At the r2SCAN+rVV10 level, CsAu2Bi2 in I4/mmm shows a D_calc of 10.25 g/cm3, an energy above the convex hull of competing phases of 73 meV/atom, an energy of cohesion of 2.85 eV per atom and a density of states at the Fermi level of 0.41 per eV per atom.

At the r2SCAN+U level, BaCu2O2 in I4_1/amd shows an E_form of -1.57 eV per atom.